With PBEsol, we obtain for GeSi₂ in I4₁/amd (-2% uniaxial strain along [100]) an E_strain of 4.111 meV atom⁻¹ and a uniaxial stress (+ tensile, − compressive) of -3.147 GPa.